DFT results

HSE06 predicts that C on O's site next to Ti on Hf's site in HfO2 (space group Pca21) (charge +1, spin 1/2, on the O site with 3 Hf at a mean 2.10 Å, about C1 symmetry, nucleus: Hf with 7 O at 2.04 to 2.42 Å, 3.23 Å from the atom with the most spin) (remark: hardly checked against measurements for such a metal; this charge is never the stable one; the electron may be partly the host's own; the isotropic part lacks core polarization) has a ¹⁷⁷Hf isotropic hyperfine parameter a_iso of 24.4 MHz and a ¹⁷⁷Hf anisotropic hyperfine parameter b (A∥ = a + 2b) of 1.42 MHz.
DD-PBE0 on HSE06 geometries predicts that the F_O–F_O pair in ordered Hf0.5Zr0.5O2 (space group Pc) (polar orthorhombic phase, Hf and Zr in alternate (001) planes, charge +1, spin 1/2, on the O site with 1 Hf and 2 Zr at a mean 2.11 Å and the O site with 2 Hf and 1 Zr at a mean 2.11 Å, about C1 symmetry, nucleus: Hf with 7 O at 2.06 to 2.32 Å, 3.27 Å from the atom with the most spin) (remark: hardly checked against measurements for such a metal; this charge is never the stable one; the isotropic part lacks core polarization) has a ¹⁷⁷Hf isotropic hyperfine parameter a_iso of -10.3 MHz and a ¹⁷⁷Hf anisotropic hyperfine parameter b (A∥ = a + 2b) of 1.70 MHz.
HSE06 gives the Si_Hf–Si_Hf pair in hafnium silicate (HfSiO4) (space group I41/amd) (charge +2, spin 1, about C1 symmetry, nucleus: Hf with 8 O at 2.08 to 2.33 Å, 4.01 Å from the atom with the most spin) (remark: the isotropic part lacks core polarization) a ¹⁷⁷Hf isotropic hyperfine parameter a_iso of -8.21 MHz and a ¹⁷⁷Hf anisotropic hyperfine parameter b (A∥ = a + 2b) of -0.25 MHz.